Calculated properties

monoclinic zirconia (No. 14), As at the O position, charge +2, spin 1/2, on the O site with 3 Zr at a mean 2.09 Å, about C1 symmetry, nucleus: O with 3 Zr at 2.10 to 2.23 Å and 1 As at 2.28 Å, 2.28 Å from the atom with the most spin by HSE06 (remark: this charge is never the stable one) -> ¹⁷O A-tensor eigenvalue of smallest magnitude -11.3 MHz, ¹⁷O HFC principal value Aii (second largest in magnitude) -11.9 MHz, ¹⁷O principal hyperfine coupling constant (largest in magnitude) -39.1 MHz, core-polarization contribution to the ¹⁷O isotropic hyperfine coupling constant 7.23 MHz